Computed values

ZrCuSiP (P4/nmm), Cu-site Co, 1 in 8 | r2SCAN (remark: doubtful) | energy of substitution -0.02 eV
zirconium nickel silicide (ZrNi2Si2) (I4/mmm), Ni-site Pb, 1 in 10 | optB88-vdW (remark: doubtful: it includes the strain energy of another functional's geometry) | energy of substitution 4.83 eV
LaYCo4 (Pmmm), Ni substituting for Co (site 2 of 2), 1 in 16 | MACE-MPA-0 (machine-learned potential) | energy of substitution -0.27 eV
Y3SeS2 (P-3m1), Y-site La (next to 6 S), 1 in 12 | HSE06 | energy of substitution -0.27 eV